Simulation summary

According to r2SCAN+rVV10, K4Re2OCl10 in I4/mmm has a highest magnetic moment on any atom of 1.05 μ_B, a μ_0M_s of 0.00 T and an energy gain of the FM state over the most stable alternative spin configuration of -299 meV per magnetic atom.
According to r²SCAN, NiZn2Al in P4mm has a ρ of 6.85 g/cm3, an energy above the convex hull of competing phases of 71 meV/atom, an energy of cohesion of 3.08 eV atom⁻¹ and a total DOS at the Fermi energy of 0.33 per eV per atom.
At the r²SCAN level, TiCoRhIn in F-43m shows a compression modulus of 171 GPa.
According to r2SCAN+U, Fe3O4 in I2_12_12_1 has a highest magnetic moment on any atom of 3.93 μ_B, a μ_0M_s of 0.62 T and an energy gain of the FM state over the most stable alternative spin configuration of -178 meV per magnetic atom. Measurements on Fe3O4 (Fd-3m) find an ordered moment of 3.82 μB (single crystal, for Fe, 298 K, A (tetrahedral) site, 1.2% Ti, room temperature uncertain). Measurements on Fe3O4 (spinel, Fd-3m) find a saturation magnetisation of 0.6 T (293 K).